Calculated properties

When the etch step (*Si)GeCl3 + Cl(g) → *Si• + GeCl4(g) (Cl• breaking the last Ge-Si back bond, from the Ge side; once the site has reacted with 2 Cl2; Ge in place of the reacting Si atom) on Si(100)-(2×1):Cl with one Cl on each dimer atom (in-plane supercell area: 1.18 nm2) is calculated with transition-state theory on rev-vdW-DF2//r2SCAN+rVV10 (remark: r2SCAN+rVV10 missed its lab check on barriers; a lower path may exist; includes the strain of a crowded layer; semilocal DFT tends to lower or remove radicals' barriers), the log10 of the first-order rate constant in s⁻¹ for reaction of the adsorbed reactant at 25 °C is 7.4, the log10 of the first-order rate constant in s⁻¹ for reaction of the adsorbed reactant at 250 °C is 9.5 and the log10 of the first-order rate constant in s⁻¹ for reaction of the adsorbed reactant at 600 °C is 10.6.
We ran transition-state theory on rev-vdW-DF2//r2SCAN+rVV10 on the reaction Ge2H6(g) → GeH3* + GeH3* (dissociative adsorption; the two halves go to facing atoms of two dimer rows) at whichever two nearby dimer atoms give the lowest path (bare Ge and bare Ge) on clean Si(001)-(2×1) with a top layer of Ge (2.36 nm² simulation cell) (remark: r2SCAN+rVV10 missed its lab check on barriers) and found that its log₁₀ of the first-order rate constant for reaction from the adsorbed state, in s⁻¹, at 800 °C is 9.2 and its log₁₀ of the first-order rate constant for reaction from the adsorbed state, in s⁻¹, at 1000 °C is 9.7.
When the reaction O-H* + O-HfCl3* → (O)2HfCl2* + HCl (later ligand exchange; following O-H* + HfCl4 → O-HfCl3* + HCl; the grafted Hf is bonded to one O and one OH of the surface) on amorphous SiO2 with 4.1 OH per nm² (1.45 nm² cell) is calculated with transition-state theory on rev-vdW-DF2//r2SCAN+rVV10 (remark: r2SCAN+rVV10 missed its lab check on barriers; a higher saddle may lie on the way; one patch of a glass that a learned potential made; the products lie above the transition state), the decadic logarithm of the kinetic constant for passing over the barrier, k in s⁻¹, at 100 °C is 8.6, the decadic logarithm of the kinetic constant for passing over the barrier, k in s⁻¹, at 200 °C is 9.7, the decadic logarithm of the kinetic constant for passing over the barrier, k in s⁻¹, at 300 °C is 10.5 and the decadic logarithm of the kinetic constant for passing over the barrier, k in s⁻¹, at 400 °C is 11.0.